DFT results

| compound | space group | system | functional | strain normal to the (0001) plane [%] |
|---|---|---|---|---|
| Se6TaTiZr | P3m1, #156 | -1.5% equibiaxial strain in (0001) | r2SCAN+rVV10 | 0.827 |